## Ca2 Mn1 O3 in No. 164
HSE06 hybrid DFT results
electronic permittivity: 3.68
refractive index: 1.92
birefringence: 0.019
reflectance below the gap: 0.099
electronic polarisability: 8.62 Å³ per formula unit

## SrPdTeO6 in P312
HSE06 hybrid DFT results
electronic permittivity: 4.13
refractive index: 2.03
birefringence: 0.429
reflectance below the gap: 0.116
electronic polarisability: 15.4 Å³ per formula unit

## kurgantaite (SrCaB5O9Cl·H2O)
HSE06 hybrid DFT results
electronic permittivity: 2.70
refractive index: 1.64
birefringence: 0.031
reflectance below the gap: 0.059
electronic polarisability: 18.0 Å³ per formula unit

## Fe2 O5 Rb4 in No. 15
r2SCAN+U and HSE06 results
electronic permittivity: 3.01
ionic permittivity: 5.93
refractive index: 1.73
birefringence: 0.177
reflectance below the gap: 0.072
electronic polarisability: 21.0 Å³ per formula unit

## ReO3-type AlF3
r2SCAN meta-GGA results
electronic permittivity: 1.85
ionic permittivity: 2.76
refractive index: 1.36
birefringence: 0.000
reflectance below the gap: 0.023
electronic polarisability: 2.46 Å³ per formula unit
experiment: AlF3 (R-3c): refractive index = 1.38 (at 589 nm)

## Ba(IO3)2·H2O in No. 15
r2SCAN meta-GGA results
remark: has imaginary modes
electronic permittivity: 3.21
refractive index: 1.79
birefringence: 0.119
reflectance below the gap: 0.080
electronic polarisability: 18.2 Å³ per formula unit
highest polar longitudinal frequency: 3600 cm-1

## Al1 Cr1 La2 O6 in No. 12
r2SCAN+U and HSE06 results
electronic permittivity: 4.52
ionic permittivity: 19.8
refractive index: 2.13
birefringence: 0.034
reflectance below the gap: 0.130
electronic polarisability: 14.6 Å³ per formula unit

## Ba8ZrTi7O24 in I4mm
r2SCAN meta-GGA results
remark: has imaginary modes
electronic permittivity: 5.36
refractive index: 2.32
birefringence: 0.116
reflectance below the gap: 0.157
electronic polarisability: 74.6 Å³ per formula unit
highest polar longitudinal frequency: 801 cm-1

## melilite-type Eu2MnSi2O7
PBEsol+U results
electronic permittivity: 3.25
ionic permittivity: 7.10
refractive index: 1.80
birefringence: 0.010
reflectance below the gap: 0.082
electronic polarisability: 17.4 Å³ per formula unit

## La1 O1 P1 Zn1 in No. 129
r2SCAN meta-GGA results
electronic permittivity: 8.18
ionic permittivity: 15.8
refractive index: 2.86
birefringence: 0.367
reflectance below the gap: 0.232
electronic polarisability: 12.2 Å³ per formula unit

## Pd3P2Se6S2 in P-3m1
r2SCAN and r2SCAN+rVV10 results
electronic permittivity: 7.32
ionic permittivity: 0.71
refractive index: 2.70
birefringence: 0.012
reflectance below the gap: 0.212
electronic polarisability: 52.7 Å³ per formula unit

## In1 Li1 O7 P2 in No. 4
r2SCAN meta-GGA results
electronic permittivity: 2.60
ionic permittivity: 3.51
refractive index: 1.61
birefringence: 0.017
reflectance below the gap: 0.055
electronic polarisability: 11.5 Å³ per formula unit

## Ba2 Hf1 S5 Zn1 in No. 36
r2SCAN and r2SCAN+rVV10 results
electronic permittivity: 5.70
ionic permittivity: 15.0
refractive index: 2.39
birefringence: 0.230
reflectance below the gap: 0.168
electronic polarisability: 32.3 Å³ per formula unit

## B1 P1 Se4 in No. 82
HSE06 hybrid DFT results
electronic permittivity: 6.63
refractive index: 2.57
birefringence: 0.018
reflectance below the gap: 0.194
electronic polarisability: 21.7 Å³ per formula unit

## F2 In1 Mo1 O1 in No. 123
r2SCAN+U and HSE06 results
remark: has imaginary modes
electronic permittivity: 5.48
refractive index: 2.34
birefringence: 0.491
reflectance below the gap: 0.161
electronic polarisability: 10.7 Å³ per formula unit
highest polar longitudinal frequency: 651 cm-1

## ZnSbF7 in Imma
HSE06 hybrid DFT results
electronic permittivity: 1.92
refractive index: 1.39
birefringence: 0.023
reflectance below the gap: 0.026
electronic polarisability: 7.96 Å³ per formula unit

## Ba2 In1 La1 Se5 in No. 36
r2SCAN and r2SCAN+rVV10 results
electronic permittivity: 6.16
ionic permittivity: 7.27
refractive index: 2.48
birefringence: 0.097
reflectance below the gap: 0.181
electronic polarisability: 42.0 Å³ per formula unit

## Mg1 S2 in No. 205
r2SCAN meta-GGA results
electronic permittivity: 5.14
ionic permittivity: 3.42
refractive index: 2.27
birefringence: 0.000
reflectance below the gap: 0.150
electronic polarisability: 7.88 Å³ per formula unit

## Pd(AsF6)2 in P-1
HSE06 hybrid DFT results
electronic permittivity: 2.26
refractive index: 1.50
birefringence: 0.030
reflectance below the gap: 0.041
electronic polarisability: 13.0 Å³ per formula unit

## LiBeSb in P63mc
HSE06 hybrid DFT results
electronic permittivity: 11.5
refractive index: 3.39
birefringence: 0.110
reflectance below the gap: 0.297
electronic polarisability: 9.43 Å³ per formula unit

## N3 P1 Si1 in No. 9
r2SCAN meta-GGA results
electronic permittivity: 3.94
ionic permittivity: 3.71
refractive index: 1.99
birefringence: 0.121
reflectance below the gap: 0.109
electronic polarisability: 6.63 Å³ per formula unit

## Ni1 O6 Pb1 Sr3 in No. 167
HSE06 hybrid DFT results
electronic permittivity: 4.22
refractive index: 2.05
birefringence: 0.201
reflectance below the gap: 0.119
electronic polarisability: 19.1 Å³ per formula unit

## Fe2 Lu1 O4 in No. 6
HSE06 hybrid DFT results
electronic permittivity: 6.92
refractive index: 2.63
birefringence: 1.179
reflectance below the gap: 0.202
electronic polarisability: 12.4 Å³ per formula unit

## B2 Mn1 O6 Sn2 in No. 12
r2SCAN+U+rVV10 and HSE06 results
electronic permittivity: 4.32
ionic permittivity: 6.50
refractive index: 2.08
birefringence: 0.176
reflectance below the gap: 0.123
electronic polarisability: 18.1 Å³ per formula unit